Computed values

## Na₃KI₄ in Pm3̄m, No. 221, sulfur replacing iodine (next to 6 Na), 1 out of 16
HSE06+D3(BJ) results
total spin magnetic moment of the cell: 1 μB
largest atomic spin magnetic moment: 0.493 μB

## cubic rubidium hexaiodoplatinate(IV), neutral interstitial oxygen, 36 atoms per supercell
LDA results
total spin magnetic moment of the cell: 1.96 μB
largest atomic spin magnetic moment: 0.940 μB

## Sr2NiMoO6 in I4/m, N substituting for O (4-fold site), 16.7% N
PBEsol results
total spin magnetic moment of the cell: 1 μB
largest atomic spin magnetic moment: 0.757 μB

## BiSb₅Te₆ in P3m1, No. 156, germanium replacing antimony (site 5 of 5), with 6.67% germanium
HSE06 results
remark: doubtful
total spin magnetic moment of the cell: 0.500 μB
largest atomic spin magnetic moment: 0.065 μB